{"formula": "wurtzite Al0.67Sc0.33N(0001) thin-film capacitor with its top and bottom Mo(110) electrodes shorted together", "case": "8 cation planes thick, ordered alloy with zigzag chains of the rarer cation, bcc Mo strained to fit the film, abrupt single-domain model, with 1 N added for each outermost cation at its top interface, polarized toward the top interface, at the interface that the polarization points away from", "xc": "r²SCAN+rVV10", "remark": "not checked against measurements", "Sc(film)–Mo(electrode) contacts per unit interface area [per nm²]": 15.7, "minimum distance between Sc in the film and Mo in the electrode [Å]": 2.76, "mean contact distance d(Sc_film–Mo_electrode) [Å]": 3.29}